Relaxed structures from a DFT study of interstitial P in MgZnSe2 (P-4m2)

They can include metastable forms and reference structures, such as a clean host or a free molecule. Learned potentials proposed many of the starting structures, and made any amorphous part.

A periodic cell (Mg12PSe24Zn12, charge -1), relaxed in r2SCAN+rVV10:
49
Lattice="-4.0806 -8.1612 -5.8158 4.0806 -8.1612 5.8158 -8.1612 4.0806 5.8158" pbc="T T T"
Zn -6.342 -6.239 -2.97
Zn -2.336 -5.901 -2.629
Se -6.169 -4.156 -1.704
Se -2.083 -12.123 -1.614
Se -6.226 -8.17 -1.448
Se -2.143 -7.998 -1.316
Se -2.182 -3.896 -1.347
Mg -8.235 -4.218 -0.243
Mg -0.132 -12.285 -0.072
Mg -4.213 -8.171 0.092
Mg -0.035 -8.11 0.065
Mg -4.327 -4.02 0.083
Mg -0.062 -3.975 0.108
P -9.463 -2.457 1.248
Se -7.132 -2.312 1.25
Se -0.258 -14.282 1.519
Se -4.176 -10.275 1.494
Se -0.07 -10.223 1.474
Se -8.112 -6.108 1.483
Se -4.133 -6.09 1.553
Se -0.045 -6.062 1.554
Se -3.86 -2.025 1.623
Se 0.151 -1.875 1.557
Zn -9.992 -4.72 2.218
Zn -2.114 -10.207 2.833
Zn -6.221 -10.278 2.86
Zn 1.933 -10.183 2.881
Zn -6.142 -6.137 2.937
Zn -2.076 -6.118 2.918
Zn 1.971 -6.023 3.01
Zn -1.828 -2.013 2.99
Zn -5.767 -2.103 3.212
Se -6.269 -12.402 4.106
Se -6.22 -8.225 4.215
Se -2.165 -8.189 4.238
Se 1.926 -8.152 4.246
Se -2.051 -4.095 4.32
Se -6.114 -4.171 4.422
Se -6.206 -0.022 4.364
Mg 3.988 -8.11 5.735
Mg -4.247 -8.521 5.808
Mg -0.117 -8.261 5.776
Mg 0.061 -4.155 5.756
Mg -4.053 -4.25 5.899
Mg -4.187 -0.05 5.906
Se -4.239 -6.395 7.279
Se -0.175 -6.212 7.265
Se -4.193 -2.145 7.331
Zn -2.21 -6.278 8.611

A periodic cell (Mg12PSe24Zn12, charge -1), relaxed in r2SCAN+rVV10:
49
Lattice="-4.0806 -8.1612 -5.8158 4.0806 -8.1612 5.8158 -8.1612 4.0806 5.8158" pbc="T T T"
Zn -2.058 -6.234 -2.9
Zn -5.993 -5.971 -2.862
Zn -3.392 -10.412 -2.222
Se -1.997 -4.139 -1.57
Se -2.022 -12.335 -1.509
Se -2.108 -8.305 -1.549
Se -6.085 -7.931 -1.509
Se -6.038 -4.049 -1.42
Mg -4.089 -8.216 0.04
Mg -3.966 -4.056 0.017
Mg -8.061 -8.056 0.104
Mg -8.082 -4.152 0.124
Mg -3.929 -12.24 0.192
Se -0.118 -2 1.304
Se 0.11 -6.232 1.363
Se -4.214 -1.935 1.399
Se 0.043 -14.238 1.48
Se 0.077 -10.214 1.501
Se -4.022 -6.124 1.48
Se -8.152 -2.038 1.579
Se -3.922 -10.171 1.688
Se -8.173 -6.106 1.666
Zn -1.942 -6.458 2.627
Zn -2.204 -1.747 2.628
Zn -6.089 -6.099 2.843
Zn -1.892 -10.278 2.974
Zn -6.021 -10.177 2.959
Zn -6.119 -2.029 2.96
Se -6.006 -12.216 4.332
Se -1.984 -8.284 4.302
Se 2.07 -8.175 4.259
Se -6.015 -8.119 4.31
Se -5.914 -4.078 4.293
Se -6.027 -0.001 4.344
Se -1.777 -5.053 4.556
P -1.595 -2.72 4.577
Mg -8.09 -4.201 5.642
Mg -8.1 -12.16 5.737
Mg -8.095 -8.128 5.75
Mg 0.042 -7.986 5.783
Mg -3.778 -3.974 5.773
Mg -8.122 -0.038 5.761
Mg -4.004 -8.137 5.87
Se -4.005 -6.066 7.378
Se -3.992 -2.009 7.398
Se 0.108 -6.12 7.505
Zn -6.045 -6.154 8.705
Zn -6.076 -2.082 8.676
Zn -1.992 -6.115 8.795

A periodic cell (Mg12PSe24Zn12, charge +1), relaxed in r2SCAN+rVV10:
49
Lattice="-4.0806 -8.1612 -5.8158 4.0806 -8.1612 5.8158 -8.1612 4.0806 5.8158" pbc="T T T"
Zn -6.092 -6.108 -2.864
Zn -2.063 -10.128 -2.839
Zn -1.996 -6.285 -1.929
Se -2.071 -12.246 -1.566
Se -6.114 -8.115 -1.487
Se -6.071 -4.089 -1.526
Se -1.996 -4.021 -1.306
Se -2.03 -8.47 -0.983
Mg -8.211 -4.103 -0.141
Mg -8.195 -8.086 0.001
Mg -4.124 -4.019 0.099
Mg -4.224 -8.193 0.213
Mg 0.079 -3.96 0.17
Mg 0.14 -8.186 0.254
Se -0.047 -14.177 1.259
Se -8.095 -1.934 1.26
Se -8.224 -6.034 1.532
Se -4.092 -10.28 1.595
Se 0.078 -10.297 1.619
Se -4.093 -6.068 1.571
Se 0.022 -6.055 1.582
Se -4.162 -1.974 1.586
Se -0.035 -1.888 1.628
P -10.201 -2.907 1.737
Zn -6.172 -10.226 2.844
Zn -2.022 -10.216 2.906
Zn -2.032 -6.073 2.919
Zn -6.169 -6.043 2.867
Zn -6.162 -1.971 3.008
Zn -2.106 -2.002 2.956
Se -6.129 -12.29 4.126
Se 2.066 -8.229 4.249
Se -6.137 -8.131 4.156
Se -1.98 -8.147 4.231
Se -6.197 -4.036 4.298
Se -2.059 -4.047 4.303
Se -6.168 0.082 4.298
Mg -8.149 -7.978 5.637
Mg -4.087 -8.005 5.596
Mg 0.04 -8.173 5.78
Mg 0.001 -4.075 5.8
Mg -4.113 -4.039 5.79
Se -4.066 -6.121 7.273
Se 0.105 -6.138 7.293
Se -4.117 -1.997 7.295
Zn -1.987 -6.149 8.587
Zn -6.033 -6.202 8.717
Zn -6.092 -2.069 8.749
Mg -4.022 -4.11 11.516

A periodic cell (Mg12PSe24Zn12, charge +1), relaxed in r2SCAN+rVV10:
49
Lattice="-4.0806 -8.1612 -5.8158 4.0806 -8.1612 5.8158 -8.1612 4.0806 5.8158" pbc="T T T"
Zn -2.188 -10.405 -3.064
Zn -2.007 -6.408 -2.861
Zn -6.133 -6.09 -2.887
Se -2.115 -8.479 -1.664
Se -6.092 -8.148 -1.569
Se -6.105 -4.018 -1.545
Se -2.035 -12.217 -1.428
Se -1.902 -4.876 -0.825
Mg -4.046 -8.176 -0.03
Mg -8.143 -4.1 -0.01
Mg -0.001 -12.219 0.12
Mg -4.223 -4.144 0.128
Mg -12.153 -4.038 0.1
P -1.361 -6.3 0.978
Se -8.339 -6.205 1.412
Se -4.048 -10.176 1.536
Se -4.503 -6.21 1.53
Se -8.219 -2.051 1.516
Se -0.147 -2.077 1.468
Se -4.139 -2.014 1.452
Se 0.04 -14.247 1.634
Se -0.002 -10.132 1.603
Zn -6.168 -2.099 2.841
Zn -6.037 -10.189 2.939
Zn -6.452 -6.229 2.929
Zn -2.158 -1.993 2.881
Zn -2.08 -10.094 2.966
Zn -2.507 -5.937 2.958
Se -5.991 0.028 4.078
Se -6.18 -4.158 4.183
Se -6.112 -12.223 4.306
Se -2.111 -8.02 4.272
Se -2.124 -3.987 4.303
Se -6.203 -8.189 4.351
Se 2.076 -8.109 4.435
Mg -8.252 -4.176 5.657
Mg -4.045 -0.073 5.74
Mg -7.812 0.135 5.745
Mg -4.143 -8.152 5.82
Mg -0.091 -8.09 5.808
Mg -4.184 -4.047 5.782
Mg -0.057 -4.035 5.807
Se -7.238 -2.036 6.952
Se -4.071 -6.09 7.342
Se 0.033 -6.057 7.31
Se -3.962 -2.051 7.367
Zn -6.089 -5.55 8.446
Zn -1.973 -6.023 8.685
Zn -5.832 -1.981 8.972

A periodic cell (Mg24PSe48Zn24, charge +3), relaxed in r2SCAN+rVV10:
97
Lattice="0 8.1612 11.6317 8.1612 -12.2419 0 8.1612 12.2419 0" pbc="T T T"
Mg 4.133 -4.101 0.025
Mg 8.184 -4.124 0.016
Mg 4.133 4.108 0.013
Mg 8.178 4.138 0.004
Mg 4.163 0.003 0.154
P 8.088 12.347 0.383
Se 8.163 -6.2 1.518
Se 8.194 -2.054 1.499
Se 12.301 -2.023 1.468
Se 8.196 2.046 1.473
Se 12.284 2.014 1.486
Se 4.112 6.145 1.504
Se 12.239 6.098 1.513
Se 8.156 6.238 1.478
Se 4.151 -2.071 1.558
Se 4.162 2.085 1.558
Se 8.301 10.392 1.621
Se 8.31 -10.265 1.706
Zn 10.232 -6.134 2.841
Zn 10.244 -2.016 2.83
Zn 6.111 -6.134 2.869
Zn 6.207 -2.043 2.919
Zn 10.215 2.012 2.862
Zn 6.228 2.068 2.917
Zn 6.144 6.145 2.887
Zn 10.189 6.121 2.869
Zn 6.063 10.263 2.95
Zn 14.197 1.983 2.974
Zn 10.405 10.238 3.044
Zn 2.277 2.07 3.061
Se 10.266 -4.073 4.19
Se 10.164 4.057 4.204
Se 6.11 -4.104 4.266
Se 6.156 0.004 4.281
Se 10.248 -0.021 4.263
Se 2.09 4.136 4.321
Se 6.164 4.113 4.268
Se 14.287 4.062 4.25
Se 6.145 8.202 4.253
Se 10.166 8.157 4.263
Se 2.07 0.035 4.352
Se 6.128 12.238 4.363
Mg 8.219 -4.081 5.605
Mg 8.204 0.054 5.749
Mg 12.19 3.964 5.705
Mg 8.163 16.222 5.731
Mg 4.128 0.097 5.81
Mg 4.162 4.102 5.806
Mg 8.184 4.069 5.806
Mg 4.086 8.181 5.76
Mg 8.15 8.167 5.816
Mg 12.213 8.153 5.762
Mg 12.227 -0.032 5.865
Mg 8.185 12.245 5.871
Se 12.06 6.033 7.151
Se 12.09 10.245 7.201
Se 8.148 -6.124 7.289
Se 8.15 -2.086 7.338
Se 8.178 2.022 7.341
Se 12.243 2.025 7.349
Se 8.106 6.116 7.315
Se 4.111 6.16 7.337
Se 8.111 10.189 7.344
Se 4.11 2.096 7.37
Se 4.044 10.147 7.398
Se 8.185 14.305 7.367
Zn 2.105 5.616 8.461
Zn 5.859 -1.937 8.601
Zn 13.968 5.953 8.563
Zn 10.227 -1.721 8.687
Zn 6.148 2.043 8.735
Zn 10.207 2.126 8.714
Zn 10.128 6.128 8.691
Zn 10.138 10.196 8.716
Zn 10.231 14.208 8.723
Zn 6.123 14.263 8.711
Zn 6.152 6.096 8.774
Zn 6.124 10.21 8.761
Mg 8.097 -4.136 8.879
Se 13.955 8.11 9.74
Se 6.124 -0.044 10.082
Se 6.145 4.06 10.123
Se 10.201 4.122 10.1
Se 14.277 4.099 10.063
Se 6.049 8.154 10.109
Se 10.157 8.155 10.066
Se 10.212 12.211 10.104
Se 6.139 12.252 10.106
Se 10.203 0.113 10.177
Se 10.21 16.242 10.166
Se 1.802 8.271 10.561
Mg 8.134 -0.069 11.623
Mg 12.242 4.084 11.602
Mg 8.126 8.152 11.603
Mg 12.183 8.159 11.593
Mg 12.245 12.235 11.618
Mg 8.126 16.453 11.604

A periodic cell (Mg12PSe24Zn12, charge +3), relaxed in r2SCAN+rVV10 with forces of up to 0.13 eV/Å left:
49
Lattice="-4.0806 -8.1612 -5.8158 4.0806 -8.1612 5.8158 -8.1612 4.0806 5.8158" pbc="T T T"
Zn -6.151 -6.184 -2.934
Zn -2.107 -10.384 -2.418
Se -5.946 -4.11 -1.654
Se -2.006 -4.156 -1.597
Se -2.069 -8.194 -1.453
Se -6.145 -8.147 -1.457
Se -2.144 -12.468 -1.383
Mg -7.802 -4.04 -0.085
Mg -0.005 -8.153 0.048
Mg -3.99 -4.14 -0.038
Mg -0.091 -12.279 0.101
Mg -4.112 -8.236 0.069
P -10.24 -4.77 1.09
Se -0.017 -14.37 1.532
Se -0.054 -10.207 1.503
Se -8.353 -6.154 1.531
Se -4.166 -6.15 1.514
Se -0.113 -6.089 1.512
Se -8.144 -2.127 1.505
Se -4.07 -2.08 1.455
Se 0.121 -2.038 1.484
Se -4.116 -10.268 1.608
Zn -6.156 -9.839 2.738
Zn 1.985 -10.305 2.841
Zn -6.088 -2.141 2.84
Zn -2.024 -10.149 2.931
Zn 1.897 -6.194 2.854
Zn -2.127 -6.144 2.9
Zn -10.192 -2.12 2.886
Zn -5.92 -6.079 3.143
Zn -2.359 -2.007 3.127
Se 1.804 -8.245 4.172
Se -2.148 -8.147 4.293
Se -2.071 -4.093 4.27
Se -6.115 -0.179 4.28
Se -6.218 -8.126 4.379
Se -6.125 -4.054 4.35
Se -6.116 -12.541 4.577
Mg 3.733 -8.014 5.633
Mg -8.152 -0.076 5.725
Mg -0.133 -8.148 5.822
Mg -4.144 -0.12 5.808
Mg -4.118 -8.186 5.868
Mg -4.063 -4.125 5.858
Mg -0.14 -4.145 5.91
Se -0.061 -6.167 7.418
Se -4.083 -6.148 7.393
Se -4.133 -2.097 7.423
Zn -2.081 -6.36 8.755

A periodic cell (Mg12PSe24Zn12, atomic moments summing to 0.5 μB), relaxed in r2SCAN+rVV10 with forces of up to 0.20 eV/Å left:
49
Lattice="-4.0806 -8.1612 -5.8158 4.0806 -8.1612 5.8158 -8.1612 4.0806 5.8158" pbc="T T T"
Zn -6.137 -6.21 -2.919
Zn -2.092 -10.194 -2.835
Zn -2.194 -6.149 -2.774
Se -6.127 -4.175 -1.589
Se -2.074 -12.253 -1.482
Se -6.156 -8.177 -1.453
Se -2.107 -4.065 -1.454
Se -2.123 -8.224 -1.371
Mg -8.193 -4.045 -0.082
Mg -4.171 -4.051 0.04
Mg -0.019 -4.035 0.002
Mg -0.069 -0.043 0.032
Mg -0.05 -12.252 0.058
Mg -4.158 -8.196 0.113
Mg -0.02 -8.198 0.069
Mg -8.176 -8.115 0.098
Se -0.02 -14.322 1.534
Se -4.146 -6.095 1.543
Se 0.047 -6.082 1.48
Se -4.135 -10.258 1.592
Se -0.039 -10.233 1.583
Se -8.236 -6.01 1.552
Se -0.037 -2.046 1.59
Se -4.114 -2.096 1.678
P -8.183 -2.431 2.32
Zn -2.01 -5.97 2.767
Zn -2.085 -10.22 2.946
Zn -6.203 -6.097 2.895
Zn -6.158 -10.261 2.962
Zn 1.984 -10.198 2.967
Zn 1.994 -6.15 2.989
Zn -2.06 -2.049 2.981
Zn -6.04 -2.24 3.256
Se -1.986 -8.006 4.077
Se -6.289 -8.158 4.217
Se -6.2 -12.3 4.316
Se -2.043 -4.09 4.349
Se 1.935 -8.185 4.375
Se -6.102 -0.03 4.376
Se -6.01 -4.31 4.563
Mg -4.17 -7.628 5.397
Mg -0.179 -8.264 5.88
Mg -0.01 -4.126 5.864
Mg -3.971 -4.08 6.016
Se -3.332 -9.814 6.234
Se -0.028 -6.191 7.353
Se -4.125 -2.006 7.424
Se -4.092 -6.158 7.459
Zn -2.015 -6.203 8.765

A periodic cell (Mg12PSe24Zn12, charge +2, atomic moments summing to 0.6 μB), relaxed in r2SCAN+rVV10:
49
Lattice="-4.0806 -8.1612 -5.8158 4.0806 -8.1612 5.8158 -8.1612 4.0806 5.8158" pbc="T T T"
Zn -6.142 -6.094 -2.873
Se -2.162 -12.082 -1.578
Se -6.179 -8.117 -1.493
Se -2.063 -4.199 -1.488
Se -6.127 -4.044 -1.539
Se -2.037 -8.117 -1.44
Mg -0.001 -12.289 0.041
Mg 0.029 -8.18 0.042
Mg -8.231 -8.084 -0.003
Mg -4.138 -8.1 -0.001
Mg -8.15 -4.053 -0.02
Mg -4.124 -4.012 0.004
Mg -4.227 -12.146 0.116
Mg -12.127 -4.097 0.092
Se 0.001 -10.221 1.522
Se -4.031 -10.104 1.549
Se -8.215 -6.076 1.536
Se -4.247 -6.059 1.505
Se -8.19 -2.029 1.507
Se -4.131 -1.972 1.511
Se -0.032 -14.296 1.55
Se -0.164 -5.941 1.556
Se -0.062 -2.01 1.605
Zn -10.241 -5.88 2.813
Zn -2.013 -10.18 2.931
Zn -2.339 -6.072 2.936
Zn -10.197 -2.087 2.886
Zn -6.163 -2.005 2.877
Zn -2.148 -1.944 2.922
Zn -6 -10.166 2.962
Zn -6.22 -6.068 2.957
P 0.723 -5.777 3.668
Se -2.047 -8.108 4.249
Se -6.115 -12.226 4.272
Se -6.179 -8.128 4.296
Se -6.156 -4.013 4.304
Se -2.073 -4.021 4.255
Se -6.14 0.028 4.267
Se 2.127 -8.608 4.444
Mg -8.158 0.197 5.741
Mg -4.094 -8.173 5.781
Mg -0.04 -8.081 5.813
Mg -4.092 -4.133 5.753
Se -4.067 -6.137 7.307
Se 0.012 -6.067 7.348
Se -3.9 -2.055 7.254
Zn -6.092 -6.404 8.621
Zn -2.039 -6.105 8.704
Zn -5.432 -2.824 8.775

A periodic cell (Mg12PSe24Zn12, charge +1), relaxed in r2SCAN+rVV10:
49
Lattice="-4.0806 -8.1612 -5.8158 4.0806 -8.1612 5.8158 -8.1612 4.0806 5.8158" pbc="T T T"
Zn -5.989 -6.538 -2.966
Zn -2.106 -6.167 -2.881
Zn -2.292 -10.282 -2.733
Se -2.041 -4.092 -1.571
Se -2.131 -12.357 -1.463
Se -6.234 -8.53 -1.522
Se -2.115 -8.174 -1.473
P -6.346 -5.443 -0.956
Mg -4.201 -8.239 -0.105
Mg -3.99 -3.736 -0.099
Mg -4.101 -12.26 0.113
Mg -8.333 -4.171 0.163
Se -4.885 -5.938 0.848
Se 0.082 -10.253 1.422
Se 0.091 -6.16 1.43
Se 0.02 -14.368 1.469
Se -4.097 -10.15 1.52
Se -0.088 -2.094 1.513
Se -8.268 -2.046 1.582
Se -4.127 -1.962 1.613
Se -8.525 -6.212 1.673
Zn -1.962 -10.012 2.624
Zn -2.086 -2.248 2.835
Zn -6.128 -10.216 2.927
Zn -6.444 -6.113 2.866
Zn -6.215 -2.041 2.907
Zn -1.474 -6.097 3.182
Se -6.118 -8.138 4.225
Se -6.124 -4.113 4.224
Se -6.125 -12.269 4.263
Se 2.001 -8.213 4.265
Se -2.045 -8.105 4.251
Se -2.053 -4.147 4.337
Se -6.151 -0.018 4.283
Se -2.138 -11.317 4.654
Mg -8.16 -4.139 5.733
Mg -8.173 -8.24 5.751
Mg -4.111 -8.205 5.803
Mg -0.004 -8.139 5.845
Mg -4.139 -4.133 5.821
Mg -8.174 0 5.776
Mg -4.152 0.015 5.842
Mg -8.178 3.999 5.759
Se -4.04 -6.164 7.321
Se -4.057 -2.077 7.326
Se 0.067 -6.142 7.418
Zn -2.013 -6.16 8.727
Zn -6.069 -6.143 8.681
Zn -6.051 -2.095 8.709

A periodic cell (Mg24PSe48Zn24, charge +1), relaxed in r2SCAN+rVV10 with forces of up to 0.14 eV/Å left:
97
Lattice="0 8.1612 11.6317 8.1612 -12.2419 0 8.1612 12.2419 0" pbc="T T T"
Mg 4.115 -4.067 0.024
Mg 12.454 -3.745 0.009
Mg 8.145 -0.064 0.006
Mg 4.059 -0.001 0.009
Mg 12.216 0.046 0.002
Mg 12.223 4.083 0.005
Mg 8.063 -4.146 0.176
Se 11.501 -5.989 0.843
Se 8.15 6.099 1.448
Se 8.126 -10.218 1.53
Se 4.073 -2.026 1.548
Se 8.169 2 1.52
Se 4.087 2.062 1.534
Se 12.232 2.062 1.549
Se 12.153 6.121 1.533
Se 8.169 10.201 1.513
Se 7.835 -6.223 1.639
Se 8.085 -2.041 1.625
Se 12.29 -1.9 1.675
Zn 9.9 -6.121 2.862
Zn 10.153 -2.022 2.936
Zn 2.011 2.024 2.879
Zn 6.143 1.996 2.877
Zn 10.197 2.028 2.923
Zn 14.266 2.031 2.93
Zn 10.162 6.122 2.917
Zn 10.198 10.207 2.905
Zn 6.202 10.274 2.94
Zn 6.067 -2.011 2.989
Zn 5.896 -6.178 3.062
Zn 6.599 6.089 3.237
Se 10.178 -4.121 4.233
Se 2.043 4.101 4.22
Se 6.032 -4.079 4.316
Se 2.042 0.006 4.279
Se 6.114 0.038 4.34
Se 10.183 0.007 4.324
Se 6.123 4.042 4.309
Se 10.143 4.079 4.29
Se 6.068 8.163 4.264
Se 10.132 8.163 4.286
Se 6.158 12.255 4.34
Se 14.204 4.011 4.378
Mg 8.114 -4.134 5.749
Mg 8.161 -8.178 5.777
Mg 12.248 -0.071 5.793
Mg 4.061 0.023 5.825
Mg 12.15 4.03 5.846
Mg 4.04 4.078 5.799
Mg 4.024 8.078 5.789
Mg 8.11 8.199 5.817
Mg 12.17 8.196 5.813
Mg 8.196 12.263 5.833
Mg 8.155 -0.001 5.863
Mg 8.171 4.013 5.886
Se 8.179 -6.147 7.303
Se 8.1 -2.118 7.275
Se 12.288 1.961 7.323
Se 4.119 2.061 7.338
Se 4.088 6.081 7.337
Se 8.118 6.133 7.301
Se 12.265 6.127 7.286
Se 4.062 10.114 7.291
Se 8.123 10.216 7.33
Se 12.197 10.224 7.333
Se 8.21 14.297 7.338
Se 8.247 2.009 7.445
Zn 10.206 6.404 8.507
Zn 10.143 -2.355 8.592
Zn 6.086 -2.065 8.697
Zn 10.356 1.59 8.698
Zn 2.04 6.019 8.7
Zn 6.109 6.116 8.749
Zn 14.311 6.139 8.681
Zn 6.085 10.159 8.693
Zn 10.163 10.307 8.695
Zn 6.166 14.239 8.69
Zn 10.248 14.295 8.712
Zn 6.147 2.028 8.754
Se 14.334 4.075 10.039
Se 10.102 -0.437 10.06
Se 6.084 -0.03 10.088
Se 2.082 4.041 10.124
Se 6.157 4.078 10.118
Se 2.024 8 10.114
Se 14.249 8.145 10.094
Se 6.103 8.152 10.111
Se 10.174 8.301 10.089
Se 6.109 12.211 10.073
Se 10.186 12.286 10.111
Se 10.222 5.021 10.546
P 10.047 2.742 10.686
Mg 4.007 12.097 11.465
Mg 8.106 -0.01 11.625
Mg 16.293 8.163 11.614
Mg 8.139 12.166 11.601
Mg 8.188 16.352 11.595

A periodic cell (Mg12PSe24Zn12, charge +4, net moment 1 μB), relaxed in HSE06:
49
Lattice="-4.0806 -8.1612 -5.8158 4.0806 -8.1612 5.8158 -8.1612 4.0806 5.8158" pbc="T T T"
P -4.071 -8.171 -5.473
Se -4.015 -6.32 -4.182
Zn -6.223 -6.193 -2.751
Se -2.079 -12.224 -1.456
Se -6.155 -4.109 -1.506
Se -2.09 -4.123 -1.501
Se -6.092 -8.198 -1.427
Se -2.009 -8.168 -1.395
Mg -0.05 -12.341 0.036
Mg -4.13 -12.199 0.044
Mg -8.147 -8.101 0
Mg -4.125 -4.126 0.037
Mg -0.056 -4.002 -0.014
Mg -4.053 -8.174 0.098
Mg 0.041 -8.173 0.093
Mg -8.01 -4.101 0.206
Se -0.082 -10.282 1.521
Se -0.045 -6.048 1.486
Se -4.072 -2.053 1.51
Se -4.091 -10.226 1.62
Se -8.111 -6.174 1.602
Se -4.095 -6.129 1.564
Se -8.093 -1.999 1.564
Se 0.078 -1.87 1.609
Zn -6.078 -9.732 2.802
Zn 1.886 -10.371 2.877
Zn -2.06 -6.112 2.887
Zn 1.876 -5.962 2.901
Zn -6.062 -2.096 2.937
Zn -2.048 -10.195 2.997
Zn -6.071 -6.066 2.968
Zn -2.152 -1.982 2.964
Zn -9.999 -6.072 3.086
Zn -9.979 -2.116 3.059
Se 1.933 -8.172 4.232
Se -1.952 -4.05 4.222
Se -1.998 -8.125 4.293
Se -6.137 -4.07 4.346
Se -6.142 -8.046 4.441
Se -6.132 -0.099 4.394
Se -6.34 -12.234 4.799
Mg -4.009 -4.062 5.623
Mg -4.018 -8.225 5.77
Mg -0.073 -8.155 5.904
Se -4.073 -6.098 7.344
Se 0.014 -6.088 7.377
Se -4.089 -2.052 7.373
Zn -1.98 -6.548 8.6
Mg -4.036 -4.082 8.836

A periodic cell (Mg12PSe24Zn12, charge +3), relaxed in HSE06 with forces of up to 0.25 eV/Å left:
49
Lattice="-4.0806 -8.1612 -5.8158 4.0806 -8.1612 5.8158 -8.1612 4.0806 5.8158" pbc="T T T"
P -4.034 -8.168 -5.488
Se -3.918 -6.316 -4.179
Zn -6.162 -6.191 -2.783
Se -2.083 -4.056 -1.558
Se -2.097 -12.289 -1.523
Se -6.102 -4.111 -1.51
Se -6.074 -8.194 -1.43
Se -2.006 -8.171 -1.38
Mg -0.081 -12.424 -0.027
Mg -4.096 -12.218 0.047
Mg -4.07 -4.11 0.037
Mg -4.053 -8.184 0.122
Mg 0.043 -8.165 0.097
Mg -8.105 -8.145 0.065
Mg -7.961 -4.101 0.2
Se -0.195 -10.351 1.394
Se -0.165 -5.962 1.357
Se -4.032 -2.036 1.515
Se -4.124 -10.246 1.633
Se -8.09 -6.166 1.617
Se -4.109 -6.12 1.565
Se -8.055 -2.015 1.596
Se 0.175 -1.87 1.611
Zn 1.76 -10.336 2.767
Zn 1.754 -5.99 2.77
Zn -2.071 -6.115 2.9
Zn -2.065 -10.189 2.985
Zn -6.07 -9.948 2.982
Zn -6.067 -6.083 3.001
Zn -6.016 -2.077 2.966
Zn -2.088 -1.988 2.954
Zn -9.995 -6.09 3.102
Zn -9.969 -2.101 3.082
Se 1.604 -8.165 3.925
Se -1.951 -4.052 4.246
Se -2.06 -8.129 4.317
Se -6.096 -4.067 4.383
Se -6.074 -0.062 4.407
Se -6.128 -8.083 4.456
Se -6.221 -12.235 4.719
Mg -3.98 -4.07 5.715
Mg -8.208 0.176 5.73
Mg -4.037 -8.185 5.864
Mg -0.051 -8.149 5.862
Se -4.042 -6.07 7.42
Se 0.035 -6.098 7.39
Se -4.076 -2.083 7.436
Zn -1.932 -6.348 8.757
Mg -4.214 -4.085 9.022

A periodic cell (Mg12PSe24Zn12, charge +2, net moment 1 μB), relaxed in HSE06 with forces of up to 0.13 eV/Å left:
49
Lattice="-4.0806 -8.1612 -5.8158 4.0806 -8.1612 5.8158 -8.1612 4.0806 5.8158" pbc="T T T"
P -3.8 -8.132 -5.299
Se -4.092 -6.263 -4.051
Zn -1.946 -10.174 -2.745
Zn -6.268 -6.145 -2.72
Se -2.066 -12.291 -1.524
Se -6.106 -4.07 -1.459
Se -2.069 -4.03 -1.484
Se -6.182 -8.163 -1.374
Se -2.018 -8.134 -1.438
Mg -0.035 -12.434 -0.025
Mg -4.082 -12.237 0.022
Mg -4.069 -8.079 0.029
Mg -0.026 -3.884 -0.015
Mg -8.21 -8.179 0.133
Mg 0.002 -8.165 0.087
Mg -8.113 -4.074 0.125
Mg -4.086 -4.1 0.074
Se -0.105 -10.345 1.415
Se -3.975 -10.153 1.436
Se -0.127 -5.986 1.416
Se -8.177 -6.129 1.599
Se -4.132 -6.109 1.594
Se -4.129 -2.063 1.585
Se -8.151 -1.995 1.569
Se -0.039 -1.857 1.739
Zn 1.851 -10.31 2.804
Zn 1.818 -6.057 2.828
Zn -2.043 -10.215 2.944
Zn -5.9 -10.079 2.854
Zn -2.078 -6.119 2.92
Zn -6.144 -6.116 2.99
Zn -6.149 -2.058 2.994
Zn -10.064 -2.03 3.06
Zn -2.215 -1.995 3.064
Se -5.71 -12.263 4.028
Se 1.763 -8.192 4.076
Se -2.059 -8.159 4.304
Se -2.022 -4.084 4.314
Se -6.121 -8.182 4.357
Se -6.143 -4.085 4.373
Se -6.113 0.006 4.365
Mg -0.047 -8.26 5.837
Mg -4.066 -8.146 5.845
Mg -4.064 -4.091 5.785
Se 0.132 -6.191 7.238
Se -4.048 -6.082 7.442
Se -4.073 -2.121 7.466
Zn -1.809 -6.271 8.659
Mg -4.026 -4.101 9.269

A periodic cell (Mg12PSe24Zn12, charge +1), relaxed in HSE06 with forces of up to 0.12 eV/Å left:
49
Lattice="-4.0806 -8.1612 -5.8158 4.0806 -8.1612 5.8158 -8.1612 4.0806 5.8158" pbc="T T T"
Se -3.838 -6.397 -4.233
P -4.998 -6.476 -2.231
Se -5.898 -8.515 -1.648
Se -1.889 -8.259 -1.556
Se -1.983 -12.3 -1.523
Se -2.003 -4.115 -1.525
Mg -4.146 -4.224 -0.168
Mg -4.101 -12.084 -0.149
Mg -8.05 -8.155 -0.106
Mg -3.913 -8.123 -0.046
Mg -0.017 -12.325 0.082
Mg -8.302 -4 0.114
Se -4.027 -2.108 1.33
Se -8.054 -6.148 1.438
Se 0.166 -2.172 1.429
Se -0.035 -10.257 1.545
Se -4.09 -10.142 1.484
Se 0.053 -6.17 1.456
Se -4.063 -6.129 1.497
Se -8.024 -1.955 1.537
Zn -1.969 -2.277 2.566
Zn -2.088 -9.898 2.846
Zn -1.992 -6.053 2.818
Zn -5.95 -2.067 2.847
Zn -2.767 -13.495 2.915
Zn -6.124 -10.163 2.877
Zn 1.997 -10.232 2.919
Zn -10.058 -6.212 2.872
Zn -6.069 -6.152 2.915
Zn -9.918 -2.088 2.998
Se -6.057 -4.087 4.244
Se -2.056 -4.052 4.203
Se -5.996 0.005 4.193
Se -6.134 -12.218 4.257
Se -6.164 -8.183 4.335
Se 2.037 -8.159 4.255
Se -2.035 -7.974 4.301
Se -2.233 -11.737 4.436
Mg -8.044 -0.106 5.702
Mg -8.174 3.892 5.715
Mg -4.082 -8.124 5.788
Mg 0.022 -8.145 5.776
Mg -8.045 -4.164 5.81
Mg -4.052 -4.069 5.779
Se -0.263 -5.987 7.148
Se -4.18 -6.093 7.305
Se -4.042 -2.006 7.263
Zn -2.192 -6.092 8.695
Zn -6.08 -2.052 8.658
